Simulation summary

We ran r²SCAN+U on CoNb2O6 (cobalt niobate) (P42/mnm, #136) and found that its mean Bader charge (Co) is 1.47 e, its mean Bader charge (Nb) is 2.91 e and its mean Bader charge (O) is -1.22 e.
We ran r²SCAN+rVV10 on BaSiAs2 (C2/c, #15) and found that its mean Bader charge (Ba) is 1.37 e, its mean Bader charge (Si) is 1.29 e and its mean Bader charge (As) is -1.33 e.
When C24H24N10O8Zn (P-1) is calculated with r²SCAN+rVV10, the mean Bader charge (Zn) is 1.39 e, the mean Bader charge (C) is 0.29 e, the mean Bader charge (O) is -0.75 e, the mean Bader charge (N) is -0.68 e and the mean Bader charge (H) is 0.19 e.
When RhFeMn2 (I-4m2, #119) is calculated with DFT (r2SCAN), the mean Bader charge (Mn) is 0.47 e, the mean Bader charge (Fe) is 0.18 e and the mean Bader charge (Rh) is -1.12 e.
We ran r²SCAN+rVV10 on KTl2RhCl6 (P21/c) and found that its mean Bader charge (K) is 0.85 e, its mean Bader charge (Tl) is 0.75 e, its mean Bader charge (Rh) is 1.05 e and its mean Bader charge (Cl) is -0.57 e.
When Tl2Fe(SO4)2·6H2O Tutton salt is calculated with r²SCAN+U, the mean Bader charge (Tl) is 0.86 e, the mean Bader charge (Fe) is 1.55 e, the mean Bader charge (H) is 0.64 e, the mean Bader charge (S) is 4.06 e and the mean Bader charge (O) is -1.36 e.
We ran DFT (r2SCAN) on Ir4Sr2Ge3As (P-4m2, #115) and found that its mean Bader charge (Sr) is 1.41 e, its mean Bader charge (Ir) is -0.94 e, its mean Bader charge (Ge) is 0.32 e and its mean Bader charge (As) is -0.02 e.
When BiYTl2S4 (P2/m, #10) is calculated with r²SCAN+rVV10, the mean Bader charge (Tl) is 0.61 e, the mean Bader charge (Y) is 2.02 e, the mean Bader charge (Bi) is 1.37 e and the mean Bader charge (S) is -1.15 e.
When NaLaFeWO6 (P21) is calculated with r²SCAN+U, the mean Bader charge (Na) is 0.90 e, the mean Bader charge (La) is 2.17 e, the mean Bader charge (Fe) is 1.52 e, the mean Bader charge (W) is 3.15 e and the mean Bader charge (O) is -1.29 e.
We ran DFT (r2SCAN) on ZrRu4Zn2Ge (P4/mmm) and found that its mean Bader charge (Zr) is 1.61 e, its mean Bader charge (Ru) is -0.58 e, its mean Bader charge (Zn) is 0.26 e and its mean Bader charge (Ge) is 0.21 e.
We ran DFT (r2SCAN) on SnGa2In2 (C2/m, #12) and found that its mean Bader charge (In) is 0.21 e, its mean Bader charge (Ga) is -0.11 e and its mean Bader charge (Sn) is -0.21 e.
We ran r²SCAN+rVV10 on HoPr2K3Te6 (C2/m, #12) and found that its mean Bader charge (K) is 0.79 e, its mean Bader charge (Pr) is 1.79 e, its mean Bader charge (Ho) is 1.81 e and its mean Bader charge (Te) is -1.30 e.
When RuYB2 (Pnma, #62) is calculated with DFT (r2SCAN), the mean Bader charge (Y) is 1.67 e, the mean Bader charge (Ru) is -0.43 e and the mean Bader charge (B) is -0.62 e.
When PtRhSrSi2 (I-4m2, #119) is calculated with DFT (r2SCAN), the mean Bader charge (Sr) is 1.37 e, the mean Bader charge (Rh) is -0.76 e, the mean Bader charge (Pt) is -1.39 e and the mean Bader charge (Si) is 0.39 e.
We ran DFT (r2SCAN) on CuLaPO (P4/nmm, #129) and found that its mean Bader charge (La) is 2.01 e, its mean Bader charge (Cu) is 0.25 e, its mean Bader charge (P) is -0.92 e and its mean Bader charge (O) is -1.34 e.
We ran DFT (r2SCAN) on Os2CeB2 (Fddd, #70) and found that its mean Bader charge (Ce) is 1.61 e, its mean Bader charge (Os) is -0.56 e and its mean Bader charge (B) is -0.24 e.
When Y2Sn (P-62m) is calculated with DFT (r2SCAN), the mean Bader charge (Y) is 1.28 e and the mean Bader charge (Sn) is -2.56 e.
When Ag4F3 (Amm2) is calculated with DFT (r2SCAN), the mean Bader charge (Ag) is 0.54 e and the mean Bader charge (F) is -0.73 e.
We ran r²SCAN+rVV10 on Zr3SbSe8 (R-3m, #166) and found that its mean Bader charge (Zr) is 2.04 e, its mean Bader charge (Sb) is 1.17 e and its mean Bader charge (Se) is -0.91 e.
We ran DFT (r2SCAN) on Rh3Ru (Pm-3m, #221) and found that its mean Bader charge (Ru) is 0.20 e and its mean Bader charge (Rh) is -0.07 e.
When VFe4Ge (C2/m) is calculated with DFT (r2SCAN), the mean Bader charge (V) is 0.89 e, the mean Bader charge (Fe) is -0.11 e and the mean Bader charge (Ge) is -0.46 e.
We ran DFT (r2SCAN) on elpasolite-type N2H8NaInF6 and found that its mean Bader charge (Na) is 0.89 e, its mean Bader charge (In) is 2.18 e, its mean Bader charge (N) is -1.13 e, its mean Bader charge (H) is 0.50 e and its mean Bader charge (F) is -0.81 e.
When AlCu3 (Pmmm, #47) is calculated with DFT (r2SCAN), the mean Bader charge (Cu) is -0.50 e and the mean Bader charge (Al) is 1.51 e.
We ran r²SCAN+rVV10 on SnInF3 (Cmcm, #63) and found that its mean Bader charge (In) is 0.93 e, its mean Bader charge (Sn) is 1.50 e and its mean Bader charge (F) is -0.81 e.